First-principles data

With r2SCAN, we obtain for orthorhombic FrCs3Br4 (Cmmm) ((010) in-plane biaxial strain of -2.25%) a lowest optical phonon at the zone centre (negative if imaginary) of 21.11 cm⁻¹, a mean electronic relative permittivity of 2.522 and a long-wavelength refractive index (mean over directions) of 1.588.
With PBEsol, we obtain for tetragonal TiAlC2 (P4/mmm) a lowest optical phonon at the zone centre (negative if imaginary) of 215.5 cm⁻¹, a resistivity from phonons at 300 K (in the basal plane) of 18.23 μΩ cm, a resistivity from phonons at 300 K (along c) of 15.90 μΩ cm, an electron-phonon coupling constant λ of 0.595 and an electrons' mean free path at 300 K of 5.123 nm.
With r2SCAN, we obtain for MgHg4STe4 (I-4m2) (+0.75% biaxial strain in the (001) plane) a lowest optical phonon at the zone centre (negative if imaginary) of 11.06 cm⁻¹.
With PBEsol, we obtain for hexagonal LiB (P63/mmc) a lowest optical phonon at the zone centre (negative if imaginary) of 112.2 cm⁻¹.
Calculations on rhombohedral ordered Zn0.8Hg0.2Te (R3m) with Stillinger-Weber (force field) yield a lowest optical phonon at the zone centre (negative if imaginary) of 27.18 cm⁻¹.
With PBEsol, we obtain for LiHTe (P21/m) a lowest optical phonon at the zone centre (negative if imaginary) of -318.6 cm⁻¹.
With HSEsol, we obtain for tetragonal ZrNbW2Ge2 (P4mm) a lowest optical phonon at the zone centre (negative if imaginary) of 108.9 cm⁻¹.
With HSE06, we obtain for BeCdGe2As4 (I-4) a lowest optical phonon at the zone centre (negative if imaginary) of 72.83 cm⁻¹.
Calculations on cubic PtNiAl2 (Fm-3m) with EAM (force field) yield a lowest optical phonon at the zone centre (negative if imaginary) of 128.0 cm⁻¹.
With PBEsol, we obtain for NiAs-type SnCu (P63/mmc) ((0001) in-plane biaxial strain of +1%) a lowest optical phonon at the zone centre (negative if imaginary) of 111.3 cm⁻¹.
Calculations on monoclinic Sr4YSc7O16 (Pm) (at a pressure of 8 GPa) with r2SCAN yield a lowest optical phonon at the zone centre (negative if imaginary) of 99.59 cm⁻¹, a mean electronic relative permittivity of 4.179 and a long-wavelength refractive index (mean over directions) of 2.044.
With SevenNet-l3i5 (machine-learned potential), we obtain for tetragonal ScPdCuGe2 (I-4m2) ((001) in-plane biaxial strain of -1.2%) a lowest optical phonon at the zone centre (negative if imaginary) of 71.15 cm⁻¹.
Calculations on rhombohedral Ca2CdSeO6 (R-3) with r2SCAN yield a lowest optical phonon at the zone centre (negative if imaginary) of 127.4 cm⁻¹, a mean electronic relative permittivity of 4.092, a long-wavelength refractive index (mean over directions) of 2.023 and a birefringence (extraordinary less ordinary index) of -0.026.
Calculations on monoclinic Au2Al2SeS3 (C2) with HSE06 yield a lowest optical phonon at the zone centre (negative if imaginary) of -29.94 cm⁻¹.
With PBEsol, we obtain for tetragonal Cs2Cd2F4BrCl (I4mm) (same cell size and shape as Rb2Cd2F4BrCl) a lowest optical phonon at the zone centre (negative if imaginary) of 42.93 cm⁻¹, a mean electronic relative permittivity of 2.830, a long-wavelength refractive index (mean over directions) of 1.682 and a birefringence (extraordinary less ordinary index) of 0.034.
With PET-OMAD-S (machine-learned potential), we obtain for orthorhombic MgHgBeS3 (Imm2) ((001) in-plane biaxial strain of -3%) a lowest optical phonon at the zone centre (negative if imaginary) of 20.10 cm⁻¹.